Simulation summary

According to an independent-particle absorption spectrum (r2SCAN, shifted to HSE06's gap), monoclinic NbOI3 (space group C2, no. 5) has an electronic contribution to the relative permittivity at the independent-particle level of 7.73, a zero-frequency birefringence at the independent-particle level of 0.338, a static refractive index in the independent-particle approximation of 2.78 and a computed optical absorption edge minus bandgap of 0.38 eV.

According to r2SCAN+rVV10 with independent particles and HSE06's gap, tetragonal LaZnSbO (space group P4/nmm, no. 129) has an electronic contribution to the relative permittivity at the independent-particle level of 10.24, a polarization anisotropy of the absorption onset of 0.54 eV, a photovoltaic efficiency limit for an absorber thickness of 500 nm of 3.5 % and an absorption coefficient at 589 nm of 2.03 per μm.

According to r2SCAN+rVV10 with independent particles and HSE06's gap, monoclinic KCuCO3 (space group P21/m, no. 11) has an electronic contribution to the relative permittivity at the independent-particle level of 3.19, a V_d of 19.6, a polarization anisotropy of the absorption onset of 1.01 eV and an absorption coefficient at 589 nm of 0.00 per μm.

At the r2SCAN with independent particles and HSE06's gap level, rhombohedral TlAsF6 (space group R-3, no. 148) (gap: HSE06, wavelength: 589, thickness: 500) shows an electronic contribution to the relative permittivity at the independent-particle level of 2.48.

According to r2SCAN with independent particles and HSE06's gap, Sn3O4 (space group P21/c) has an electronic contribution to the relative permittivity at the independent-particle level of 5.10, a V_d of 9.4, a polarization anisotropy of the absorption onset of 0.40 eV, a photovoltaic efficiency limit for an absorber thickness of 500 nm of 4.4 % and an absorption coefficient at 589 nm of 0.00 per μm.

According to r2SCAN+rVV10 with independent particles and HSE06's gap, monoclinic B2CN2 (space group Cm, no. 8) has an electronic contribution to the relative permittivity at the independent-particle level of 5.26, a polarization anisotropy of the absorption onset of 1.94 eV, a photovoltaic efficiency limit for an absorber thickness of 500 nm of 19.0 % and an absorption coefficient at 589 nm of 0.00 per μm.

According to r2SCAN with independent particles and HSE06's gap, double perovskite LiSr2ReO6 (space group Fm-3m, no. 225) has an electronic contribution to the relative permittivity at the independent-particle level of 4.99, a V_d of 12.5, a polarization anisotropy of the absorption onset of 0.00 eV, a photovoltaic efficiency limit for an absorber thickness of 500 nm of 1.7 % and an absorption coefficient at 589 nm of 0.00 per μm.

According to r2SCAN with independent particles and HSE06's gap, orthorhombic LuSBr (space group Pmmn, no. 59) has an electronic contribution to the relative permittivity at the independent-particle level of 4.32, a V_d of 20.0, a polarization anisotropy of the absorption onset of 0.16 eV and an absorption coefficient at 589 nm of 0.00 per μm.

According to r2SCAN+rVV10 with independent particles and G0W0's gap, orthorhombic BaNb2Te4 (space group Pmm2, no. 25) has an electronic contribution to the relative permittivity at the independent-particle level of 14.44 and a polarization anisotropy of the absorption onset of 0.17 eV.

At the r2SCAN+rVV10 with independent particles and HSE06's gap level, monoclinic LiSbS2 (space group P21/m, no. 11) shows an electronic contribution to the relative permittivity at the independent-particle level of 7.71, a polarization anisotropy of the absorption onset of 0.68 eV, a photovoltaic efficiency limit for an absorber thickness of 500 nm of 29.3 % and an absorption coefficient at 589 nm of 6.05 per μm.

At the r2SCAN+rVV10 with independent particles and HSE06's gap level, monoclinic PtBrCl2 (space group C2/m, no. 12) shows an electronic contribution to the relative permittivity at the independent-particle level of 7.19, a polarization anisotropy of the absorption onset of 0.27 eV, a photovoltaic efficiency limit for an absorber thickness of 500 nm of 18.0 % and an absorption coefficient at 589 nm of 18.23 per μm.

According to r2SCAN+rVV10 with independent particles and HSE06's gap, tetragonal KBr2Cl (space group P4/mmm, no. 123) (gap: HSE06, wavelength: 589, thickness: 500) has an electronic contribution to the relative permittivity at the independent-particle level of 3.50.